Calculated properties

Q: What does HSE give for a neutral titanium-site vacancy in tetragonal TiAu₂Sn (P4/mmm) (calculated in a cell of 32 atoms)?
A: The average DOS within approximately ±0.4 eV of the Fermi level is 0.487 states/eV per atom.

Q: What does r2SCAN+rVV10+SOC give for a hafnium-for-niobium substitution in tetragonal Nb₄Mo₅ (I4/mmm) (1 out of 12)?
A: The average DOS within approximately ±0.4 eV of the Fermi level is 0.616 states/eV per atom.

Q: What does GGA-PBEsol give for orthorhombic MnFe₄B₂P (Fmmm)?
A: The average DOS within approximately ±0.4 eV of the Fermi level is 0.870 states/eV per atom, the spin polarization ratio near the Fermi energy is -21.71 % and the maximum local spin moment is 1.927 μB.

Q: What does r²SCAN give for orthorhombic IrRuRh₄Ni₂Al₈ (Imm2)?
A: The average DOS within approximately ±0.4 eV of the Fermi level is 0.359 states/eV per atom and the mixing energy relative to RuRh₂NiAl₄ and IrRh₂NiAl₄ in the Amm2 structure is 2.372 meV per atom.